Calculated properties

DFT-PBEsol gives In2GaAuO6 (space group #2) an elastic Debye temperature θD of 411.7 K.